Calculated properties

formula	system	theory	remark	result
gaseous PBr	name: phosphorus monobromide	binary-encounter-Bethe (BEB) theory on G0W0 levels//ωB97X-D3(BJ)	this method missed its lab check	peak total electron-impact ionisation cross-section 8.19 Å²
gaseous Ti(iPr)Cl3	name: trichloro(isopropyl)titanium	binary-encounter-Bethe (BEB) theory on G0W0 levels//ωB97X-D3(BJ)	not checked against measurements	peak total electron-impact ionisation cross-section 22.4 Å²; electron energy at the peak of the ionisation cross section 72 eV
gaseous Zr(OiPr)2	name: diisopropoxozirconium	binary-encounter-Bethe (BEB) theory on G0W0 levels//ωB97X-D3(BJ)	not checked against measurements; a ground state's spin is unsure; spin-contaminated	peak total electron-impact ionisation cross-section 27.3 Å²; electron energy at the peak of the ionisation cross section 72 eV
gaseous BMe2(OMe)	name: methoxydimethylborane	binary-encounter-Bethe (BEB) theory on Hartree-Fock orbitals with an ωB97M-V threshold	this method missed its lab check	peak total electron-impact ionisation cross-section 11.8 Å²